DFT results

BEEF-vdW gives Ga3Al2BP6 (space group P3m1) (remark: without LO-TO splitting) a maximum zone-center phonon frequency (no LO-TO splitting) of 709 cm-1.
PBEsol gives Ca2MgS3 (space group P-3m1) a directionally averaged long-wavelength refractive index of 2.317 and an extraordinary minus ordinary refractive index of 0.006.
WC gives LuSi (space group Cmcm) (remark: doubtful: it includes the strain energy of another functional's geometry) a heat of formation of -0.8 eV per atom.
PET-OMat-S (machine-learned potential) gives ZnCdSe2 (space group P-4m2) (remark: without LO-TO splitting) a maximum zone-center phonon frequency (no LO-TO splitting) of 207 cm-1.
HSE06 gives CsRb2NbSe3Te (space group Cm) (uniaxially strained by +3% along [010], zero transverse strain) a calculated min. direct gap of 2.622 eV.
vdW-DF-cx gives LiZrIrGe (space group F-43m) a cell volume per atom of 15 A^3/atom.
LDA gives YAu2Ge2 (space group I4/mmm) (at 9 gigapascals) a DOS within ~0.2 eV of E_F of 0.221 states/eV per atom.
PET-OMat-S (machine-learned potential) gives NbIrTiAl (space group F-43m) (remark: not the ground state) a lowest optical-branch frequency at the BZ center (negative for an imaginary mode) of 130.4 cm-1.